First-principles data

With DFT-LDA, we obtain for Pb replacing In in In₂Hf₅ [P1̄] (1 in 8) a density of states within about 0.4 eV of the Fermi level of 0.907 states/eV per atom. With r2SCAN meta-GGA, we obtain for a neutral Sn monovacancy in Sn₂In₄Au₃ [P3̄m1] (36-atom cell) a density of states within about 0.4 eV of the Fermi level of 0.360 states/eV per atom. With GGA-PBEsol, we obtain for AlB2-type ThSi₂ a density of states within about 0.4 eV of the Fermi level of 0.601 states/eV per atom. With HSE06 hybrid DFT, we obtain for neutral interstitial O in Al₃AgAu₄Ca₂ [P4̄m2] (30-atom cell) a density of states within about 0.4 eV of the Fermi level of 0.336 states/eV per atom. Calculations on Cd replacing Al (site 6 of 10) in Al₅Ag [P3m1] (1 in 40) with LAK yield a density of states within about 0.4 eV of the Fermi level of 0.334 states/eV per atom. Calculations on Pb replacing In (10-fold site) in In₅Ag₄ [C2/m] (1 in 15) with SCAN+rVV10 yield a density of states within about 0.4 eV of the Fermi level of 0.304 states/eV per atom. Calculations on Al₆Co [Fmmm] with GGA-PBEsol yield a density of states within about 0.4 eV of the Fermi level of 0.418 states/eV per atom. Calculations on La₅Si₃O [P6₃/mcm] with GGA-PBEsol yield a density of states within about 0.4 eV of the Fermi level of 0.703 states/eV per atom.